compound; space group; system; theory; maximum first-shell bond length around cadmium [Å]; (010) out-of-plane strain [%]
Cs2RbKCd4P4; C2/m; +1% biaxial strain in the (010) plane; r²SCAN; 2.576; -0.465